r2SCAN+SOC run on NbMo7 (P4/mmm) finished: density of states within about 0.4 eV of the Fermi energy = 0.501 states/eV per atom